{"compound": "single I atom bound to the Al/Rh-terminated RhAl(110) slab already bearing 8.9 O adatoms per nm²", "system": "1.01 nm² cell", "method": "rev-vdW-DF2", "remark": "the surface itself rearranges; may include a further rebuilding of the surface", "shortest bond from adsorbate I to surface Al [Å]": 2.69, "shortest bond from adsorbate I to surface Rh [Å]": 3.01}